Calculated properties

cubic Al8Pt5Ni3 in Pm-3m, cubic / PBE / magnetization M: 0.0 Bohr magnetons per atom
monoclinic IrSeBr in P21/m, monoclinic / r2SCAN+D4 / cell volume per atom: 23 Å3/atom
Zn2GeSe4 in I-42m / HSE06 / calculated lowest direct bandgap: 2.55 eV / mass per unit volume: 4.94 g cm⁻³ / energy above the lowest-energy combination of other phases: 20 meV atom⁻¹
NaCl-type caesium fluoride / r2SCAN / mass per unit volume: 4.64 g cm⁻³ / energy above the lowest-energy combination of other phases: -352 meV atom⁻¹ / E_coh per atom: 3.64 eV/atom [measured: density = 4.64 g/cm³ (single crystal), cohesive energy = 164.5 kcal/mol, or 3.567 eV per atom]
cubic Sr2CsSb in Fm-3m, cubic / r2SCAN+rVV10 (remark: the magnetic order is undecided) / magnetization M: 0.4 Bohr magnetons per atom
tetragonal Nd2PbO2 in I4/mmm, tetragonal / r2SCAN (remark: 4f moments left out) / magnetization M: 0.0 Bohr magnetons per atom
trigonal Ta3Hf2C3Br in P-3m1, trigonal / r2SCAN+rVV10 / enthalpy of formation: -0.9 eV/atom
tetragonal WNbC in P4/nmm, tetragonal / r2SCAN / cell volume per atom: 13 Å3/atom